* CdLiFrTeSe (C222$_{1}$): r²SCAN min. optical phonon freq. at Γ (imag. as negative) 34.54 cm-1, average electronic part of the relative permittivity 5.045, static refractive index n(0) averaged over directions 2.246